| Formula | System | Method | Remark | Energy gained by binding 2 separate interstitial F atoms from 5.1 Å into a-HfO$_2$ (positive if bound), E$_F$ at the top of the a-In$_2$O$_3$ valence band [eV] |
|---|---|---|---|---|
| O vacancy with 2 added F atoms near the amorphous HfO$_2$/amorphous In$_2$O$_3$ interface | 2.0 Å into the a-HfO$_2$ from interface 1 | r2SCAN | one site in one model; a lower state of another sort isn't counted; a lower structure may be missing; not checked against measurements | 3.54 |